First-principles data

When LaPb2TaO6 (I4/m) is calculated with r2SCAN, the mean electron mass is 0.36 electron masses. We ran r2SCAN on wurtzite-derived Zn2PN3 (+2.4% uniaxial strain along [100], other dimensions held) and found that its mean electron mass is 0.32 electron masses. When C7H6N4Se3 (P-1) is calculated with AK13 (remark: doubtful), the mean electron mass is 3.96 electron masses. When CuP2MoSe6 (C2) is calculated with MVS, the mean electron mass is 1.19 electron masses. We ran r²SCAN+rVV10 on C12H28NiP2Se4 (P21/c) (remark: doubtful) and found that its mean electron mass is 2.44 electron masses. We ran r²SCAN+rVV10 on SnGe7Se4Te4 (Pm) and found that its mean electron mass is 0.25 electron masses. We ran r²SCAN+D3(BJ) on C2H3N (P21/c) (at 6 GPa) and found that its mean electron mass is 1.30 electron masses. We ran r2SCAN on Na2MnS2 (Ibam) (remark: not the ground state) and found that its mean electron mass is 1.83 electron masses. When monoclinic AlNbO4 (-0.75% uniaxial strain along [010]) is calculated with r²SCAN+D3(BJ) (remark: doubtful), the mean electron mass is 1.35 electron masses. When LiGeBiSe3 (P3m1) is calculated with r2SCAN, the mean electron mass is 0.28 electron masses. We ran r²SCAN+D3(BJ) on KInBr3 (R3) (on the lattice of KInCl3) and found that its mean electron mass is 0.42 electron masses. We ran r2SCAN on Ag3P11 (Cm) (at 4.5 GPa) and found that its mean electron mass is 0.47 electron masses. We ran PBEsol on B2O3-I and found that its mean electron mass is 1.62 electron masses. When LaYO3 (Imma) (+2% biaxial strain in the (100) plane) is calculated with r2SCAN, the mean electron mass is 0.75 electron masses. We ran r2SCAN on CdGeTeO6 (P312) and found that its mean electron mass is 0.28 electron masses. We ran HSE06 on Sr2ZrHfO6 (Fm-3m) and found that its mean electron mass is 0.48 electron masses. When GeSi13 (Cm) (-0.8% uniaxial strain along [010]) is calculated with GFN1-xTB (tight binding) (remark: doubtful), the mean electron mass is 0.35 electron masses. When Sr2CuO2I (R-3m) is calculated with MGGAC, the mean electron mass is 0.97 electron masses. When C4H9N5 (C2/c) (-0.5% biaxial strain in the (001) plane) is calculated with r2SCAN, the mean electron mass is 4.08 electron masses. We ran PBEsol on MgLa2SiO6 (R-3) and found that its mean electron mass is 0.95 electron masses. When C6H6AlIO2 (P-1) (at 2 GPa) is calculated with rVV10 (remark: doubtful), the mean electron mass is 2.07 electron masses. We ran rev-vdW-DF2 on PNO2Br6 (C2/m) (remark: doubtful: the gap is so narrow that the bands may be inverted) and found that its mean electron mass is 6.65 electron masses. When Cs2PbO2 (P-1) is calculated with r2SCAN, the mean electron mass is 0.77 electron masses. We ran r2SCAN on Pb3Mg3S2Se4 (Cm) and found that its mean electron mass is 0.58 electron masses.